First-principles data

G₀W₀@r²SCAN run on ordered Cs0.75K0.25Au (P4/mmm), start: r²SCAN finished: least direct gap by G0W0 from r2SCAN = 2.37 eV, excess of the least direct gap over the band gap by G0W0 from r2SCAN = 0.86 eV
DFT (r2SCAN) run on LuF3 (lutetium fluoride) (P-3c1), (0001) facet finished: adsorption energy of CO by the try's functional = -0.34 eV